Simulation summary

perturbation theory (r2SCAN) run on rhombohedral BaPb3Te4 [No. 166], temperature: 600, bands: hse06, carriers: holes, doping: 19 finished: ε∞ (AMSET input) = 13.6
hybrid DFT (HSE06) run on orthorhombic Cs2Te3 [No. 36] finished: theoretical energy band gap = 1.16 eV
r2SCAN+U run on trigonal Ni4V2O9 [No. 165] finished: mass density = 5.48 g cm⁻³, energy relative to competing phases = 70 meV/atom
Meep, on r2SCAN with the gap of HSE06 run on t-Se finished: wire grid polarizer contrast ratio at 193 nm = 20.7 dB, pass-axis transmittance of the wire grid at 193 nm = 29 %
DFT (r2SCAN) run on rhombohedral Ba4SnO6 [No. 167] finished: shear modulus G = 39 GPa, elastic modulus = 101 GPa
DFT (r2SCAN) run on monoclinic La3CoZn [No. 12] finished: heat of formation = -0.12 eV/atom
r2SCAN+rVV10 run on AlV3O9 [C2/c] finished: bulk modulus B0 = 49 GPa
DFT (r2SCAN) run on double perovskite LiLa2IrO6 finished: mass density = 7.72 g cm⁻³, energy relative to competing phases = -38 meV/atom, cohesive energy (E_coh) = 5.94 eV/atom
DFT (r2SCAN) run on monoclinic Ag2CdSnSe2S2 [No. 5], (110) face finished: surface formation energy = 0.34 J/m^2
r2SCAN+rVV10, from the Fermi surface run on tetragonal PdPt4Sb2 [No. 123] finished: ⟨ωp⟩ = 5.03 eV
DFT (r2SCAN) run on monoclinic Cs3GeTe3 [No. 15], (11-1) face (remark: may be polar) finished: surface formation energy = 0.23 J/m^2
Boltzmann equation in r2SCAN run on tetragonal Ga4GeSb2Te [No. 82], temperature: 300 finished: isotropic average of the lattice thermal conductivity tensor at 300 K (Boltzmann transport, r2SCAN meta-GGA) = 13.27 W m-1 K-1, lowest directional κL at 300 K (r2SCAN) = 11.89 W m-1 K-1, κL,max/κL,min (r2SCAN, 300 K) = 1.17, mean relative phonon linewidth at 300 K (r2SCAN) = 0.7 %, relative coherence contribution to the lattice thermal conductivity at 300 K (BTE, r2SCAN) = 0.64 %
DFT (r2SCAN) run on monoclinic FeSiB [No. 12] finished: hyperbolic bandwidth = 0.00 eV, CIE 1976 a,b chroma = 2, L* = 75.8, a* = 0.00, yellowness (b*) = 1, plasma energy (minimum over polarisation directions) = 0.78 eV
DFT (r2SCAN) run on orthorhombic Sc6Ni2Si [No. 71] finished: volume = 19.3 Å³/atom
DFT (r2SCAN) run on Ti5InAl4 [P4/mmm], (105) surface finished: electron work function = 4.33 eV
DFT (r2SCAN) run on hexagonal YZrNi2P2 [No. 194] finished: magnetic moment = 0.00 μ_B/atom
hybrid DFT (HSE06) run on hexagonal ScGaO3 [No. 185] finished: theoretical energy band gap = 4.99 eV
AMSET, without screening, in r2SCAN with spin-orbit coupling run on monoclinic AgCd2GaSe2S2 [No. 8], temperature: 600, carriers: electrons, doping: 19 finished: μn at 600 K from AMSET = 89 cm²/(V s), Seebeck coefficient calculated with AMSET at 600 K and an electron concentration of 10¹⁹ cm⁻³ = -174 μV/K, peak n-type thermoelectric power factor S²σ at 600 K from AMSET = 3.4 μW/(cm K²)
DFT (r2SCAN) run on cubic ScPtBi [No. 216] finished: theoretical energy band gap = 0.00 eV
r2SCAN+rVV10 run on tetragonal In2TeSe4 [No. 87] finished: volume = 28.5 Å³/atom
an optimally tuned hybrid (PBE-based, with a spin-orbit correction) run on ZnSe finished: theoretical lowest direct band gap minus fundamental band gap from the optimally tuned hybrid = 0.00 eV
r2SCAN+rVV10 run on K2AgRhI6 [P-3m1] finished: magnetic moment = 0.00 μ_B/atom
DFT (r2SCAN) run on tetragonal PrScSi [No. 139] finished: mass density = 4.76 g cm⁻³, energy relative to competing phases = -31 meV/atom, density of states at the Fermi level = 0.51 per eV per atom
Meep, on r2SCAN run on cubic Ni3InH [No. 221], gap: HSE06 finished: best focus (BF) difference between two pitches on the photomask = 5.8 nm, image contrast of the mask's dense lines = 97.7 %